DFT results

Fe on Si's site in β-Si3N4 (space group P63/m) (charge -2, 4 unpaired electrons) was studied in PBEsol (partly with r²SCAN force constants) + T-matrix (remark: not checked against measurements; the defect's scattering is probably a little low; a weak resonance can come from the cell's size; leaves out scattering by the defect's spin or reorientation; this method makes the pure crystal's conductivity far too high; sensitive to a small gap between the defect's levels), where its resonant phonon-scattering frequency equals 3.3 THz.
Within r²SCAN+rVV10, SiF4 on 1 ML CH3-capped Si(111) (one CH3 atop each top Si) (non-dissociative adsorption, θ = 0.87 nm⁻²) is found to have a net Bader charge on the adsorbate of -0.02 e and a vacuum level shift on adsorption of 0.05 eV.
CaPtGa (space group Pnma) (geometry optimized at the r²SCAN level, axis convention b < a < c) was studied in DFT (PBEsol), where its ballistic conductance per area (across the (001) plane) equals 0.398 ×10¹⁵ S/m², its ballistic conductance per area (across the (100) plane) equals 0.501 ×10¹⁵ S/m², its ballistic conductance per area (across the (010) plane) equals 0.632 ×10¹⁵ S/m², its ballistic conductance per area (across the (110) plane) equals 0.631 ×10¹⁵ S/m², its ballistic conductance per area (across the (101) plane) equals 0.471 ×10¹⁵ S/m² and its ballistic conductance per area (across the (011) plane) equals 0.580 ×10¹⁵ S/m².
Within r²SCAN-D4/SMD//B3LYP-D4, the aqueous cleavage of the Ge-O bond of Ge(OH)3-OGeH3 (a cluster model of GeO2) by water (3 further explicit waters, in pure water, an alternative to the lowest path found, associative path) (remark: this method missed its lab check) is found to have a Gibbs energy barrier at 25 °C (largest rise from the reactants or any minimum reached first) of 48.2 kJ/mol.
A Ga atom (bonded to 4 O; 3.00 Å from the defect) at interstitial H (charge +1; as a hydroxyl; nearest metals Ga at 2.4 Å, Zn at 2.5 Å, Zn at 2.7 Å, Zn at 2.8 Å and Ga at 3.0 Å) in amorphous InGaZnO4 was studied in LAK on r²SCAN geometries (remark: such values missed their lab check; a learned potential made the glass), where its quadrupole coupling C_Q of ⁷¹Ga equals 22.3 MHz.
Within transition-state theory on ωB97M-V//r²SCAN+rVV10, butyltrihydroxysilane adsorbed on a-HfO2 with a surface OH coverage of 6.7 per nm² (surface cell area 1.19 nm²) (remark: not checked against measurements; one patch of a glass that a learned potential made) is found to have a Arrhenius activation energy of molecular desorption (250 °C) of 1.88 eV, a log10 of the rate constant of molecular desorption in s⁻¹ (150 °C) of -1.9, a log10 of the rate constant of molecular desorption in s⁻¹ (250 °C) of 2.4, a log10 of the rate constant of molecular desorption in s⁻¹ (350 °C) of 5.3 and a log10 of the rate constant of molecular desorption in s⁻¹ (450 °C) of 7.4.
the reactant complex of the gas-phase reaction Si(CH3)2(N(CH3)2)2 + Si(OH)2(OSiH3)2 → Si(CH3)2(N(CH3)2)(OSi(OH)(OSiH3)2) + HN(CH3)2 (singlet; second reactant: a molecular model of a geminal silanol; surface modeled: silica) was studied in ωB97X-D3(BJ), where its entropy at 298 K and 1 bar relative to the separated reactants equals -228.6 J/(mol K) and its total Hirshfeld charge on the first reactant's atoms equals 0.25 e.
Within ωB97M-V/C-PCM//B3LYP-D4, aqueous Ge-Sn scission with F⁻ as the etching species (GeH2(OH)-SnH3 cluster for GeSn) (direct mechanism with no adduct intermediate, 3 additional explicit waters, etchant concentration 1 mol/L) (remark: this method missed its lab check) is found to have a Gibbs energy barrier at 25 °C (largest rise from the reactants or any minimum reached first) of 111.8 kJ/mol and a log10 of the Eyring rate per bond in s⁻¹ (25 °C, 1 mol/L of etchant) of -6.8.
Within r²SCAN+rVV10, the reaction [C4H8O]H* + MoO2Cl2 → [C4H8O]MoOCl2(OH)* at a full inhibitor layer of butanal (bound by butanal + H* → C4H9O*; 3.0 per nm²), less one molecule per cell, on hydroxylated ZrO2(-111) in the monoclinic phase, with 4.5 bridging OH/nm² (surface cell area 1.33 nm²) is found to have a reacting H-O distance at the transition state (shorter of two) of 1.13 Å, a reacting H-O distance at the transition state (longer of two) of 1.33 Å and a reacting Mo-O distance at the transition state of 2.36 Å.
Within PBEsol ΔSCF on r²SCAN+rVV10 geometries, an O atom (in Cl3H2HfO3Zr; bonded to Hf and Zr) of the adsorbed product of the step Zr-O-H* + HfCl4 → Zr-O-HfCl3* + HCl (earlier: ZrCl4 binds at O-H and loses Cl as HCl, then H2O replaces the grafted group's Cl with OH, releasing HCl (three times)) on hydroxylated α-cristobalite SiO2(101) (single silanols, 4.9 OH/nm²) (0.61 nm⁻² coverage) (remark: its lab check passed, but had no case like this; the product may have lower forms) is found to have a core-level O 1s binding energy (from the vacuum level of the adsorbate-free surface, calibrated to one measured line) of 536.52 eV and a core-level O 1s binding-energy shift (relative to the substrate's own line) of -1.42 eV.
MgO:Be (rock salt, 2 Be_Mg in 16 f.u.) (one quasi-random cell, (001) film at 0% biaxial strain, space group Cm) was studied in HSE06 on r²SCAN+rVV10 geometries (remark: not checked against measurements), where its calculated band gap equals 6.44 eV.
Within rev-vdW-DF2, an ordered monolayer of the alcohol C18H38O (R-OH → RO* + ½ H2, R = octadecyl) on Cu(111) (clean surface) (Γ = 3.64 molecules nm⁻², 1/cell) is found to have a number of gauche bonds in the tails of 0 per cell, a mean number of bonds to the surface of 3 per molecule and a mean bond length from the molecule's O to the surface's Cu of 2.04 Å.
Within HSE06 on r²SCAN+rVV10 geometries, polar orthorhombic (Pca21) ZrO2 with Sn on 6.25% of the cation sites (stress-free, one quasi-random Zr30Sn2O64 cell) (remark: not checked against measurements) is found to have a calculated band gap (counting any defect levels) of 5.29 eV.
orthorhombic Pca2_1 Hf0.5Zr0.5O2 with Al and Ce on 6.25% and 3.12% of the cation sites and compensating V_O on 1.56% of the O sites (no applied stress, random alloy modelled by one Zr15Hf14Al2CeO63 SQS, single-domain, axis convention: 1 the longest axis, 3 parallel to P on the fluorite-referenced branch) was studied in HSE06 hybrid DFT (remark: not checked against measurements), where its elastic constant C11 equals 318 GPa, its elastic constant C22 equals 393 GPa, its elastic constant C33 equals 383 GPa, its elastic constant C23 equals 130 GPa, its elastic constant C13 equals 96 GPa and its elastic constant C12 equals 129 GPa.
Within scalar-relativistic Hartree-Fock, a two-atom system of uncharged Mn and Ag in free space (lowest-energy state found, with respect to the isolated atoms) (remark: not checked against measurements) is found to have an interaction energy (1.2 Å apart) of 62.23 eV, an interaction energy (1.3 Å apart) of 42.53 eV, an interaction energy (1.4 Å apart) of 28.92 eV, an interaction energy (1.5 Å apart) of 19.26 eV, an interaction energy (1.6 Å apart) of 12.89 eV and an interaction energy (1.8 Å apart) of 5.770 eV.
Within ωB97X-D3(BJ), gaseous PH2(NHMe)⁺ (doublet, cation of: (methylamino)phosphine) is found to have a zero-point energy of 1.982 eV.
Within scalar-relativistic PBE0, a two-atom system of uncharged Ti and Y in free space (lowest-energy state found, classical scattering from the repulsive branch, as a function of c.m. collision energy) (remark: not checked against measurements) is found to have a momentum-transfer cross section (at 100 eV) of 4.00 Å², a momentum-transfer cross section (at 300 eV) of 2.47 Å², a momentum-transfer cross section (at 1000 eV) of 1.30 Å² and a momentum-transfer cross section (at 3000 eV) of 0.636 Å².
TaBr5(ads) on Al3Ta(110) with Al termination was studied in RPBE//rev-vdW-DF2 (remark: the same calculation in rev-vdW-DF2 missed its lab check), where its adsorption energy (negative if bound) equals -0.93 eV and its formation energy (against Ta(s), HBr(g) and H2(g)) equals -4.64 eV.
interstitial H near the interface of SiO2 on Si0.75Ge0.25(110) strained to Si (8.5 Å into the Si0.75Ge0.25 from interface 2, 2 Si neighbours at charge +1, 1 Si at charge -1) was studied in HSE06 hybrid DFT (remark: one site in one model; this method missed its lab check; includes rebonding), where its mass-weighted displacement ΔQ between the charge states (+1/-1) equals 5.4 amu^½ Å.
A Ga-on-N antisite defect in GaN (charge +1, spin 3/2, about C3v symmetry, nucleus: Ga with 4 N at 1.92 to 1.95 Å, 4.99 Å from the atom with the most spin, mean of 6 alike) was studied in PBEsol on HSE06 geometries (remark: the isotropic part lacks core polarization), where its isotropic ⁶⁹Ga hyperfine coupling a equals 14.4 MHz and its axial ⁶⁹Ga hyperfine coupling b (A∥ = a + 2b) equals 1.37 MHz.
Within r2SCAN meta-GGA, off-center substitutional N at the Si site in WSi2 (space group I4/mmm) is found to have a relaxation volume (225-site supercell) of -1.1 Å³, a distance from the defect atom to the nearest Si atom of 1.75 Å, a displacement of the N defect atom from the center of its site of 1.02 Å and a Bader charge of the N defect atom of -1.85 e.
Hf0.5Zr0.5O2:Al,Si (P21/c monoclinic), Al on 6.25% and Si on 3.12% of cation sites, compensating vacancies on 1.56% of O sites (zero stress, one Zr15Hf14Al2SiO63 special quasirandom structure (SQS)) was studied in HSE06 hybrid DFT (remark: not checked against measurements), where its mean optical permittivity equals 4.25.
Si3Ge (P-4m2) with Sb on 2.08% of the Si sites (7.5×10²⁰ cm⁻³) (ordered alloy, periodic array of neutral dopants, site beside 2 Si and 2 Ge, at the undoped r2SCAN lattice, site symmetry mm2, no spin-orbit coupling) was studied in TASK on r²SCAN geometries (remark: not checked against measurements; another form is close in energy, and other methods may prefer it), where its energy of the conduction valley at 0.33 of the way from Γ to Z relative to the band edge (undoped host) equals 0.254 eV and its change on doping in the energy of the conduction valley at 0.33 of the way from Γ to Z relative to the band edge equals 0.001 eV.
Within ωB97M-V//PBE0-D3(BJ), the gas-phase reaction Te(NiPr2)2 → TeH(NiPr2) + iPrN=CMe2 (remark: not checked against measurements; unsure, as CCSD(T) disagrees) is found to have an activation enthalpy at 298 K (one step) of 204.3 kJ/mol, a Gibbs energy of activation at 298 K and 1 bar (one step) of 206 kJ/mol, a Gibbs energy of activation at 500 K and 1 bar (one step) of 206 kJ/mol and a Gibbs energy of activation at 700 K and 1 bar (one step) of 206 kJ/mol.